Simulation summary

SiO$_{2}$(101) (α-cristobalite, 4.9 single silanols/nm²), band of the Si-O stretch of OH bonded to Si (mixed with the bend of OH bonded to Si; motion of the slab's own bonds; the lower in wavenumber of 2 such; 7 modes per cell), 1.6 nm² surface cell
functional: HSE06-D3(BJ)
remark: not checked against measurements
IR intensity per cell from the dynamic dipole normal to the surface: 14 km/mol

H-passivated Si(001)-2×1, band of the scissor of BH2 bonded to two Ge (one mode per cell) at the reacting site after the step BH3(g) + H* → BH2* + H2(g) (at a surface Ge atom next to Ge), 2.4 nm² surface cell
functional: rev-vdW-DF2
remark: not checked against measurements; the product may have lower forms
IR intensity per cell from the dynamic dipole normal to the surface: 11 km/mol